Crystal & Space group & Case & Theory & Result \\
\hline
Cu3VSeS3 & R3m & at T = 600 K & DFT-r2SCAN & heat-carrier mean free path (median) 56 nm; median heat-carrier speed 2.2 km/s; median τ of heat-carrying phonons 21 ps \\
BaSc2S4 & Cmcm & - & DFT-r2SCAN & mean on-site interatomic force constant (IFC) for Ba 90 N/m; mean on-site interatomic force constant (IFC) for Sc 120 N/m; mean on-site interatomic force constant (IFC) for S 103 N/m \\